First-principles data

Crystal & Space group & Method & Solar absorptance of a flat surface [%] & Plasmonic figure of merit −ε′/ε″ at 633 nm & Optical reflectivity at a wavelength of 633 nm [%] \\
\hline
KRh$_2$P$_2$ & I4/mmm & r2SCAN & 61 & 0.00 & 32 \\